When LaCo2Cu [R-3m, #166] is calculated with r²SCAN, the width of the hyperbolic frequency range is 0.00 eV and the avg. Im ε_inter for λ from 800 to 2500 nm is 38.